PdRhY2 (No. 123), Pt on the Pd site, 1 in 8 / DFT (r2SCAN) / cell length a 3.443 angstrom / c 6.968 angstrom / average distance from the dopant site to its 8 nearest neighbors 3.008 angstrom / ΔV_atom/V_atom -0.121 %
SiTaW (No. 62) / DFT (r2SCAN) / cell length a 6.761 angstrom / lattice parameter b 3.394 angstrom / c 8.046 angstrom